DFT (LDA) predicts that ZrSiO4 (zirconium(IV) silicate) (space group P63mc) has a theoretical minimum direct band gap of 4.797 eV.